DFT results

When ordered Sn0.2Si0.8C (P3m1, trigonal) (+0.75% (0001) biaxial strain) is calculated with GGA-PBEsol, the mean electron mass is 0.33 electron masses.